{"compound": "lithium orthothiophosphate", "space_group": "P-43m", "method": "r²SCAN", "volume per atom [Å³ per atom]": 27}
{"compound": "Cs₃OI", "space_group": "Pm-3m", "method": "N12", "volume per atom [Å³ per atom]": 41}
{"compound": "TiW", "space_group": "P2₁/m", "method": "GGA-PBEsol", "volume per atom [Å³ per atom]": 16}
{"compound": "In₂GaAl₂N₅", "space_group": "Cm", "method": "PET-MAD-S 1.6 (machine-learned potential)", "volume per atom [Å³ per atom]": 12}